{"formula": "OsAl2", "sg": "I4/mmm", "case": "(001) surface, 8.3 Å film", "xc": "DFT-LDA", "calculated band gap [eV]": 0.00}
{"formula": "CoV7", "sg": "I4/mmm, #139", "xc": "HSE06 hybrid DFT", "calculated band gap [eV]": 0.00}
{"formula": "Zr4AsSe2S3", "sg": "C2/m", "xc": "HSE12s", "density of states within about 0.4 eV of the Fermi level [states/eV per atom]": 0.348}
{"formula": "Mo2Ba4S7O", "sg": "C2/m, #12", "xc": "SOGGA", "remark": "doubtful: it includes the strain energy of another functional's geometry", "energy of formation [eV/atom]": -1.59}
{"formula": "LaBS3", "sg": "P21/m", "case": "(100) surface, 15.1 Å film", "xc": "r2SCAN meta-GGA", "ionization energy [eV]": 5.80}
{"formula": "CsLi2BiBr6", "sg": "R-3", "xc": "DFT (PBEsol)", "mean electron mass [m_e]": 0.70}
{"formula": "In2Ge", "sg": "Fm-3m", "xc": "r2SCAN meta-GGA", "volume [Å³/atom]": 26.5}
{"formula": "NiYMg2", "case": "(001) film, roughly 12 angstroms thick, using the ordered phase's crystallographic axes, outermost magnesium atoms replaced by indium", "xc": "r2SCAN meta-GGA", "density of states within about 0.2 eV of the Fermi level [states/eV per atom]": 0.707}
{"formula": "CoTiGe2", "sg": "P4/nmm, #129", "xc": "DFT-LDA", "density of states within about 0.2 eV of the Fermi level [states/eV per atom]": 0.634}
{"formula": "TaYN2O", "sg": "Pmc21, #26", "xc": "SevenNet-0 (machine-learned potential)", "volume [Å³/atom]": 13.4}
{"formula": "Ni2Si", "sg": "Fm-3m", "case": "(111) surface, 12.1 Å film", "xc": "HSE06 hybrid DFT", "remark": "doubtful: it includes the strain energy of another functional's geometry", "surface energy [J/m2]": 1.20}
{"formula": "NbTaC2", "sg": "P-1, #2", "case": "neutral H interstitial defect (H_{i}), 32 atoms/cell", "xc": "HSEsol", "density of states within about 0.4 eV of the Fermi level [states/eV per atom]": 0.260}
{"formula": "Ca4GeSe5", "sg": "I4, #79", "xc": "revTPSS", "remark": "doubtful: it includes the strain energy of another functional's geometry", "energy of formation [eV/atom]": -1.75}
{"formula": "ZnNiBa2", "sg": "R3m, #160", "case": "(11-20) surface, 4.3 Å thin film", "xc": "SevenNet-0 (machine-learned potential)", "surface energy [J/m2]": 0.32}
{"formula": "SnTaO3", "sg": "C2", "case": "(100) surface, 10.3 Å film", "xc": "HSE12", "ionization energy [eV]": 6.10}
{"formula": "FeOsBaO6", "sg": "P312, #149", "case": "neutral Fe self-interstitial (Fe_{i}), 27 atoms/cell", "xc": "r2SCAN meta-GGA", "density of states within about 0.4 eV of the Fermi level [states/eV per atom]": 0.361, "spin polarisation near the Fermi level [%]": -40.19, "net spin moment of the cell [μB]": 15.96, "largest spin moment on one atom [μB]": 3.820}
{"formula": "NiAs-type aluminum phosphide", "case": "(10-10) surface, 12.4 Å thin film", "xc": "r2SCAN+rVV10", "work function [eV]": 5.90}
{"formula": "IrNiCuAl", "sg": "F-43m", "case": "(110) surface, 6.2 Å film", "xc": "DFT (PBEsol)", "remark": "doubtful: the cell's symmetry or starting geometry may have kept it from a lower structure", "surface energy [J/m2]": 2.20}
{"formula": "TlYGeBr6", "sg": "P312, #149", "case": "(11-20) surface, 14.4 Å thin film", "xc": "mBEEF", "ionization energy [eV]": 7.03}
{"formula": "BaPb2F5I", "sg": "P4/nmm", "case": "(100) surface, 6.0 Å film", "xc": "DFT (PBEsol)", "calculated band gap [eV]": 3.34}
{"formula": "GaPdRuZr", "sg": "I-4m2, #119", "case": "(100) surface, 8.4 Å thin film", "xc": "DFT (PBEsol)", "surface energy [J/m2]": 2.03}
{"formula": "ZnAuNb4C2", "sg": "P-6m2, #187", "case": "neutral Nb-on-Au antisite (Nb_{Au}), 32-atom supercell, elemental reference states", "xc": "BLYP", "remark": "doubtful: it includes the strain energy of another functional's geometry", "defect formation energy [eV]": 0.51}
{"formula": "BaIrRh2In4", "sg": "R-3m", "case": "(10-10) surface, 6.5 Å film", "xc": "DFT (PBEsol)", "work function [eV]": 3.72}
{"formula": "Ti3ZrN2", "sg": "Amm2, #38", "case": "neutral vacant Ti site (Va_{Ti}) (site 2 of 2), 24-atom supercell, elemental reference states", "xc": "r2SCAN meta-GGA", "defect formation energy [eV]": 4.07}